Computed values

r²SCAN run on Ti4CrFe2Ir (space group R3m) finished: DOS within ~0.2 eV of EF = 0.535 states/eV per atom, spin polarisation near the Fermi level = -67.54 %, largest atomic spin magnetic moment = 1.066 μB
GFN1-xTB (tight binding) run on orthorhombic ordered Sn₀.₁₂₅Si₀.₃₇₅Ge₀.₅ (space group No. 38), -3% equibiaxial strain in (010), other strain components zero finished: strain-induced change in total energy = 24.60 meV atom⁻¹, average in-plane stress (tensile positive) = -5.812 GPa